Calculated properties

Calculations on Ga2Al2P3As (P3m1) with GGA-PBEsol yield a mean atomic volume of 20.9 Å³ per atom. Calculations on CaCN2 (R-3m) (+0.8% biaxial strain in the (0001) plane) with GGA-PBEsol yield a second-order elastic constant C13 of 54.00 GPa, a second-order elastic constant C33 of 203.2 GPa, a second-order elastic constant C44 of 6.97 GPa, a strain-induced change in total energy of 0.504 meV per atom, a direction-averaged in-plane stress σ_ip (positive for tension) of 0.864 GPa and a VRH Poisson's ratio of 0.374. With PBE0@PBE, we obtain for Ruddlesden-Popper Ba2SnO4 (I4/mmm) a calculated minimum direct band gap of 5.492 eV. Calculations on TiMoN2 (P-6m2) with r²SCAN yield a B_0 of 325 GPa. With GGA-PBEsol, we obtain for rhombohedral LaOF a Hill-averaged shear modulus G_H of 53.91 GPa, a Young's modulus (Voigt–Reuss–Hill average) of 140.7 GPa, a second-order elastic constant C11 of 195.7 GPa, a second-order elastic constant C12 of 88.70 GPa and a second-order elastic constant C13 of 83.36 GPa. With r²SCAN, we obtain for TaWN₂ (P3m1, No. 156) an enthalpy of formation of -0.45 eV per atom. Calculations on tetragonal CsAuCl3 perovskite (I4/mmm) with revPBE+D3(BJ) yield a calculated minimum direct band gap of 0.659 eV. With PBEsol on HSE06 bands with spin–orbit coupling, we obtain for wurtzite ZnO (P63mc) a direction-averaged μ_e at 300 K of 314.1 cm²/(V s), a basal-plane electron mobility at 300 K of 339.2 cm²/(V s) and an electron mobility μ_e in the c direction at 300 K of 264.0 cm²/(V s). Experimentally, ZnO (P63mc) has an electron mobility of 200 cm²/(V s) (zincite, lattice mobility), an electron mobility of 150 cm²/(V s) (hexagonal, single crystal, 9.3e+16 carriers per cm³, in the basal plane, Hall mobility, hydrothermal, n-type) and an electron mobility of 167 cm²/(V s) (along c). Calculations on α-AlF₃ (R-3c, No. 167) (+3% biaxial strain parallel to (0001)) with GGA-PBEsol yield a unit-cell parameter a of 5.094 Å, a unit cell dimension c of 12.40 Å, a D_calc of 3.002 g cm⁻³, an avg. NN distance r_NN of 1.810 Å, a minimum first-shell coordination distance d_min of Al of 1.810 Å and a distance from Al to its farthest first-shell neighbor of 1.810 Å. When unstrained AlF3 (D0_14, R-3c) is measured, a = 4.92, c = 12.48 Å. When unstrained AlF3 (R-3c) is measured, the density is 3.197 g/cm³ (293 K). With PBEsol on HSE06 bands with spin–orbit coupling, we obtain for zinc blende BP (F-43m, No. 216) (uniaxial [001] strain of +1.6%) a direction-averaged μ_e at 300 K of 1688 cm²/(V s), a μ_n (∥ stress, 300 K) of 2360 cm²/(V s), a mean transverse electron mobility (⊥ to the loading axis, 300 K) of 1352 cm²/(V s), a one-third of the trace of the hole mobility tensor at 300 K of 1891 cm²/(V s), a longitudinal hole mobility μ_h (along the stress, T = 300 K) of 2373 cm²/(V s) and a mean hole mobility transverse to the applied stress at 300 K of 1650 cm²/(V s). Experiment gives unstrained BP (F-43m) an electron mobility of 120 cm²/(V s) (300 K, drift mobility, purest material). Experiment gives unstrained BP (zincblende, F-43m) a hole mobility of 500 cm²/(V s) (300 K, heavy holes). Calculations on cubic BaF2 (Fm-3m) with r²SCAN yield a calculated bandgap energy of 7.37 eV. Measurements on it find a band gap of 10.6 eV. With GGA-PBEsol, we obtain for ZnTe (F-43m) (+0.5% biaxial strain in the (111) plane) a unit-cell parameter a of 6.079 Å, a D_calc of 5.707 g cm⁻³, an avg. NN distance r_NN of 2.628 Å, a minimum first-shell coordination distance d_min of Zn of 2.628 Å, a distance from Zn to its farthest first-shell neighbor of 2.634 Å and a (111) out-of-plane strain of -0.292 %. In the lab, unstrained ZnTe (F-43m) shows a = 6.1 Å (300 K). In the lab, unstrained ZnTe (zincblende, F-43m) shows a density of 5.639 g/cm³.